Computed values

crystal & space group & functional & formation energy per atom [eV/atom] \\
\hline
Y6Mg2AlIn3 & I4mm & HSE & -0.5 \\